Simulation summary

Q: What does PBEsol give for a neutral Sr-site vacancy (V_Sr) in NbFeSr2O6 (P21/c) (40-atom cell) (remark: not the ground state; doubtful: the moment doesn't fit the electron count, so bands are partly filled on this k-mesh)?
A: The net spin moment of the cell is 13.26 μB and the largest spin moment on one atom is 2.784 μB.

Q: What does r²SCAN give for Se substituting for O (3-fold site) in MgNi4O8 (R-3m) (1 in 16) (remark: not the ground state)?
A: The net spin moment of the cell is 4 μB and the largest spin moment on one atom is 1.676 μB.

Q: What does PBEsol give for Br substituting for S (site 3 of 3) in MgLa3AlS7 (P63) (1 in 14) (remark: doubtful)?
A: The net spin moment of the cell is 0.296 μB and the largest spin moment on one atom is 0.026 μB.

Q: What does r²SCAN give for a neutral O-site vacancy (V_O) (1-fold site) in Mo2FeKO8 (P-3m1) (36-atom cell) (remark: doubtful)?
A: The net spin moment of the cell is 13 μB.

Task: estimate the PBEsol result for a neutral Ga-site vacancy (V_Ga) (site 4 of 6) in Al2Ga6NP7 (Pm) (32-atom cell) (remark: doubtful).
Answer: net spin moment of the cell 1.05 μB

Task: estimate the r²SCAN result for Sb substituting for Mg (Sb_Mg) (site 1 of 2) in MgS2O7 (P-1) (25% Sb).
Answer: net spin moment of the cell 1 μB and largest spin moment on one atom 0.326 μB

Q: What does r²SCAN give for Ti substituting for Sb (Ti_Sb) in RhSbO4 (P21/c) (25% Ti) (remark: doubtful)?
A: The net spin moment of the cell is 1 μB.

Task: estimate the vdW-DF-C09 result for Au substituting for W in 2H-WS2 (P63/mmc) (1 in 8) (remark: doubtful).
Answer: net spin moment of the cell 0.242 μB and largest spin moment on one atom 0.084 μB

Task: estimate the PBEsol+D3 result for a neutral F-site vacancy (V_F) in LiF (I4/mmm) (under -1.6% of biaxial strain in the (001) plane, 32-atom cell).
Answer: net spin moment of the cell 1 μB and largest spin moment on one atom 0.116 μB

Q: What does PBEsol+U give for As substituting for W in NiWO4 (P2/c) (25% As) (remark: not the ground state)?
A: The net spin moment of the cell is 7 μB and the largest spin moment on one atom is 1.787 μB.

Task: estimate the r²SCAN result for Sr substituting for Ba (Sr_Ba) in V3BaO8 (P21/m) (1 in 4).
Answer: net spin moment of the cell 4 μB and largest spin moment on one atom 0.710 μB

Q: What does r²SCAN give for Zn substituting for Al in low-cristobalite AlPO4 (C2221) (1 in 4)?
A: The net spin moment of the cell is 1 μB and the largest spin moment on one atom is 0.129 μB.

Task: estimate the BEEF-vdW result for Pb substituting for In (Pb_In) in InO (I4/mmm) (10% Pb) (remark: doubtful: the moment doesn't fit the electron count, so bands are partly filled on this k-mesh).
Answer: net spin moment of the cell 0.556 μB and largest spin moment on one atom 0.127 μB

Task: estimate the LDA result for W substituting for Cu in CuAlTe2 (I-42d) (1 in 8).
Answer: net spin moment of the cell 0.982 μB and largest spin moment on one atom 0.569 μB

Q: What does BLYP+U give for Pb substituting for Bi in UBi2O6 (P-3m1) (1 in 8)?
A: The net spin moment of the cell is 0.965 μB and the largest spin moment on one atom is 0.120 μB.

Task: estimate the PBEsol result for Ag substituting for Zn (Ag_Zn) (site 2 of 2) in Zn3Mg4O7 (I4/mmm) (6.67% Ag) (remark: doubtful: the moment doesn't fit the electron count, so bands are partly filled on this k-mesh).
Answer: net spin moment of the cell 0.778 μB and largest spin moment on one atom 0.291 μB

Q: What does r²SCAN give for Hf substituting for Sb (Hf_Sb) in SbFeO2F2 (C2/c) (1 in 6) (remark: doubtful)?
A: The net spin moment of the cell is 0.000 μB and the largest spin moment on one atom is 4.064 μB.

Q: What does rev-vdW-DF2 give for Se substituting for Br in Sr2TeBr2 (P-3m1) (1 in 12)?
A: The net spin moment of the cell is 1 μB and the largest spin moment on one atom is 0.355 μB.

Task: estimate the BEEF-vdW result for Al substituting for Mn in MnF2 (Pbcn) (1 in 8) (remark: doubtful: the moment doesn't fit the electron count, so bands are partly filled on this k-mesh).
Answer: net spin moment of the cell 4.689 μB and largest spin moment on one atom 4.546 μB

Q: What does N12 give for Ga substituting for N (Ga_N) in pyrite-type SiN2 (1 in 32)?
A: The net spin moment of the cell is 2 μB and the largest spin moment on one atom is 0.576 μB.

Task: estimate the LDA result for a neutral Ca-site vacancy (V_Ca) in Ca2NI (P63/mmc) (32-atom cell).
Answer: net spin moment of the cell 0.000 μB and largest spin moment on one atom 0.000 μB

Task: estimate the r²SCAN result for Sc substituting for Ta (Sc_Ta) in Ta2MgO6 (P42/mnm) (1 in 8) (remark: doubtful: the moment doesn't fit the electron count, so bands are partly filled on this k-mesh).
Answer: net spin moment of the cell 0.892 μB and largest spin moment on one atom 0.257 μB

Q: What does r²SCAN give for Ti substituting for Al (Ti_Al) (site 1 of 5) in Al5Ga3As4Sb4 (P1) (1 in 10) (remark: doubtful: the cell isn't fully relaxed)?
A: The net spin moment of the cell is 0.833 μB and the largest spin moment on one atom is 0.743 μB.

Q: What does PBEsol give for a neutral O vacancy (site 2 of 4) in K3Ta2NbO9 (Cmmm) (30-atom cell) (remark: doubtful: the moment doesn't fit the electron count, so bands are partly filled on this k-mesh)?
A: The net spin moment of the cell is 1.266 μB and the largest spin moment on one atom is 0.135 μB.